Calculated properties

1. the aqueous cleavage of the Si-N bond of Si(NHSiH3)F2-NHSiH3 (a cluster model of silicon nitride) by H2F3⁻, 3 further explicit waters, etchant at 1 mol/L, associative path: PBE0-D3(BJ)/SMD//B3LYP-D4 (remark: this method missed its lab check; in ωB97M-V/SMD it lies below a neighboring minimum, so is no barrier from that side) fourth transition-state free energy with respect to infinitely separated reactants (2 hydrogen transfers, 25 °C) -23.6 kJ/mol